Simulation summary

We ran DFT-HSE06 on ScInRb$_{2}$S$_{4}$ (P2/m, #10) (with the lattice vectors of Rb$_{2}$YScS$_{4}$) and found that its calculated E$_{g}$^dir is 2.550 eV.
When ZnSi3 (P-6m2) is calculated with DFT-HSE06, the calculated E$_{gap}$ is 0.00 eV.
We ran rev-vdW-DF2 on Bi$_{2}$S$_{2}$Se (R-3m, #166) and found that its V/N is 27.5 Å³/atom.
When GaSrBa (F-43m, #216) is calculated with DFT-r2SCAN, the electrical resistivity at 300 K is 67.5 uOhm cm.
When Ir$_{2}$SrO$_{6}$ (P-31m, #162) is calculated with DFT-PBEsol, the wavenumber of the lowest-lying optical phonon at the Brillouin zone centre (negative if imaginary) is 114.0 cm⁻¹.
When Al$_{2}$Mg$_{2}$Se$_{3}$Te$_{2}$ (P-3m1, #164) is calculated with PET-OMAD-S+D3(BJ) (machine-learned potential) (remark: without LO-TO splitting), the highest-frequency Γ mode without LO–TO splitting is 468 cm⁻¹.
We ran RPA@r2SCAN on TaMg$_{4}$PN$_{6}$ (Cm, #8) and found that its heat of formation is -1.07 eV per atom.
When AlAu$_{2}$Ti (Fm-3m, #225) is calculated with DFT-PBEsol, the heat of formation is -0.48 eV per atom.